Computed values

When Tc on Hf's site in baddeleyite-type HfO2 (charge +2, spin 1/2, about C1 symmetry, nucleus: Tc with 7 O at 1.82 to 2.27 Å, part of the defect and with the most spin) is calculated with r²SCAN on HSE06 geometries (remark: transition-metal guests' couplings missed their lab check; the orbital term is left out, and may be large), the isotropic ⁹⁹Tc hyperfine coupling a is -303 MHz and the ⁹⁹Tc dipolar hyperfine constant b (A∥ = a + 2b) is 125 MHz. We ran DFT (r2SCAN) on an O atom (bonded to 3 Ga; 3.01 Å from the defect) at an O vacancy with one H 3.4 Å away (charge +1; as H on metal; the missing O was bonded to 2 Ga and 1 Zn; the metals nearest to the vacant site are Ga at 1.7 Å, Ga at 2.0 Å, Zn at 2.1 Å, Ga at 3.3 Å and Zn at 3.4 Å) in amorphous Ga-Zn oxide (Ga:Zn = 2:1) (remark: not checked against measurements; a learned potential made the glass; without the cell's charged background, about 0.2 eV higher per unit of positive charge; with the core hole its sign may differ) and found that its O 1s binding energy shift without final-state effects, relative to the O average in the defect-free film is 0.46 eV and its O 1s BE shift (initial state only, same atom, defective minus pristine) is 0.04 eV. We ran TASK on r²SCAN geometries on Si3Ge (P-4m2) with N on 0.521% of the Si sites (1.9×10²⁰ cm⁻³) (ordered alloy, periodic array of neutral dopants, site beside 4 Si, at the undoped r2SCAN lattice, site symmetry m, no spin-orbit coupling) (remark: not checked against measurements) and found that its theoretical band gap E_g of the undoped host is 0.756 eV. When CoCp2 adsorbed on fluorinated β-Ga2O3(010), with 2.9 terminal F and 8.7 bridging F per nm² (coverage 0.73 per nm², intact) is calculated with RPBE-D3//r²SCAN+rVV10 (remark: not checked against measurements; the surface is metastable, as it has a lower form; a bond of the surface opens), the adsorbate binding energy E_b (more negative = stronger binding) is -1.68 eV. When SiO2(101)-supported Ti_6 (α-cristobalite phase, 2.4 –OSiMe3 and 2.4 –OH per nm² of surface) (lowest form found, unreacted with the surface) is calculated with r²SCAN+rVV10 (remark: this method missed its lab check; may include a change of the surface itself; an atom lies within the surface; a much lower form may have been missed; rests on an intact structure that is metastable against reacting with the surface; the program warned about an electronic state; the flat form may be barely stable, or a saddle; the heaped form may be barely stable, or a saddle; the flat form isn't level), the formation energy per atom with respect to bulk metal is 2.34 eV and the cluster binding energy per atom with respect to atoms in vacuum (> 0 if bound) is 2.54 eV. When 6-atom Mn nucleus on a Rh(111) substrate (unreacted with the surface) is calculated with r²SCAN+rVV10 (remark: this method missed its lab check; the program warned about an electronic state; the slab's magnetism may be an artefact), the energy of the heaped or upright form relative to the flat-lying form is 1.58 eV. We ran DFT (r2SCAN) on Fe substituting for Cu at the unstable stacking fault for 1/2[1-10] slip on (110) in Cu (space group Fm-3m) (remark: not checked against measurements) and found that its segregation energy at the site closest to the fault plane (negative = bound) is -0.023 eV. When the etch step CF3I(g) → CF3 (on 1 O) + I (on 1 Al), with the surface's O-Al and O-Al formed (CF3I breaking its C-I bond) on α-Al2O3 (0001) surface without adsorbates (1.37 nm² cell) is calculated with transition-state theory on r²SCAN+rVV10 (remark: not checked against measurements; the saddle may be that of another motion), the base-10 logarithm of the reaction rate in s⁻¹ per unoccupied site, starting from the gaseous reactant at 1 Torr and 25 °C is -21.9, the base-10 logarithm of the reaction rate in s⁻¹ per unoccupied site, starting from the gaseous reactant at 1 Torr and 250 °C is -11.8, the base-10 logarithm of the reaction rate in s⁻¹ per unoccupied site, starting from the gaseous reactant at 1 Torr and 600 °C is -6.3, the log10 of the rate constant in s⁻¹ for reaction from the adsorbed state at 25 °C is -20.6, the log10 of the rate constant in s⁻¹ for reaction from the adsorbed state at 250 °C is -6.3 and the log10 of the rate constant in s⁻¹ for reaction from the adsorbed state at 600 °C is 1.3. We ran r²SCAN ΔSCF on r²SCAN+rVV10 geometries on a Zr atom (bonded to 3 N and C, and to 3 N of the surface) of intact adsorbed ZrCp(NMe2)3 on clean β-Si3N4(0001) surface (coverage 0.67 per nm²) (remark: not checked against measurements; the surface is metastable, as it has a lower form; partly dissociated, with a bond stretched by over 18%; less sure, as electrons probably drifted into a level that the hole pulls down; less sure for a transition metal in a compound) and found that its Zr 3d5/2 core-level binding-energy shift relative to Zr bonded to 3 N and 5 C in gaseous ZrCp(NMe2)3 is 1.70 eV and its final-state (screening) part of the Zr 3d5/2 shift (relative to Zr bonded to 3 N and 5 C in gaseous ZrCp(NMe2)3) is -1.35 eV. We ran DFT (r2SCAN) on an O atom (bonded to 3 In and 1 Zn; 3.86 Å from the defect) at interstitial H (charge -1; as H on metal; nearest metals Zn at 1.9 Å, In at 1.9 Å, Zn at 1.9 Å, Zn at 3.2 Å and Zn at 3.2 Å) in amorphous In-Zn oxide (In:Zn = 1:2) (remark: such values missed their lab check; a learned potential made the glass; usually not the lowest form at this charge; includes a lasting rearrangement of the glass) and found that its ¹⁷O NMR quadrupolar coupling parameter C_Q is 1.34 MHz and its EFG asymmetry parameter η is 0.44. When the reaction CH3I* → CH3* + I* on Sc/Si-terminated ScSi(010) (axes c < a < b) is calculated with harmonic transition-state theory on RPBE//rev-vdW-DF2, the log10(k_f/s⁻¹) at 200 °C is 12.1, the log10(k_f/s⁻¹) at 300 °C is 12.3, the log10(k_f/s⁻¹) at 400 °C is 12.5, the base-10 logarithm of the per-site reverse rate constant in s⁻¹ at 300 °C and unit coverages is -7.9 and the log10 of the reactive sticking coefficient at 300 °C is -0.2. We ran r²SCAN+rVV10 on a short-circuited RuO2(100)/Hf0.5Zr0.5O2(001)/RuO2(100) capacitor with a polar Pca2_1 film and O-terminated electrodes (8 cation planes thick, ordered alloy, rutile RuO2 strained to fit the film, abrupt single-domain model, polarization counted from cubic fluorite, with 1 O added for each outermost cation at its top interface, at the top electrode) (remark: this method missed its lab check; carriers spilled into the film in r2SCAN+rVV10, so barriers and fields reflect a pinned band edge, not the interface; sensitive to spin; includes any change in the interface's bonding) and found that its change in electron barrier height on polarisation reversal (pointing away from the electrode minus towards it) is -1.22 eV and its effective electrode screening length (λ_eff) is -0.108 Å. When aqueous [Cd(C4H5O6)(H2O)6]⁺ (capped trigonal prismatic, singlet, ligand bound by 1 carboxyl O, protonated at alcohol O ×2 and carboxyl O; ligand, in any protonation state: L-tartrate) is calculated with ωB97M-V/SMD//B3LYP-D4 with no outer waters, the Wiberg bond order between cadmium and the coordinated carboxyl oxygen is 0.12, the smallest Wiberg bond order among the Cd–OH2 bonds is 0.08 and the highest WBI among the Cd–H2O bonds is 0.10. When an ordered monolayer of the carboxylic acid C12H22O2 (R-COOH → RCOO* + ½ H2, R = undec-10-enyl) on bare TiN(100) (3.74 molecules per nm², 1 per cell) is calculated with BEEF-vdW on rev-vdW-DF2 geometries (remark: not checked against measurements), the monolayer formation energy per molecule from the uncoated substrate and the vapor (negative values favorable) is -2.82 eV and the bare-surface work function Φ_0 is 3.15 eV. We ran DFT-PBEsol on a (100) superlattice of rutile TiO2 and ZrO2 (7 and 1 cation planes in turn, stress-free, space group P2, the ideal rutile cell's axes) (remark: not checked against measurements; the rutile cell can't hold a distortion that may lower it; functionals disagree on whether it's polar; undoped rutile TiO2 comes out much too soft) and found that its average polar displacement of Ti along a is 0.000 Å, its average Ti polar off-centering along b is 0.000 Å and its mean Ti polar displacement ⟨u_c⟩ is 0.096 Å. When an O atom (neighbours Ga at 1.86 Å (which has 4 O), In at 2.12 Å (5 O), In at 2.14 Å (5 O); 2.19 Å from the defect) at an O vacancy (charge +2; the missing O was bonded to 1 In and 2 Ga; nearest metals Ga at 1.8 Å, Ga at 2.3 Å, In at 2.5 Å, In at 3.1 Å and In at 3.4 Å) in amorphous In-Ga oxide (In:Ga = 1:1) (1 eV broadening, energy scale calibrated to ZnO's measured peak) is calculated with LAK with a full core hole on r²SCAN geometries (remark: not checked against measurements; a learned potential made the glass), the O K-edge absorption cross section at the 1st of 2 peaks is 1.07 Mb and the O K-edge XAS peak cross-section (peak 2 of 2) is 0.41 Mb.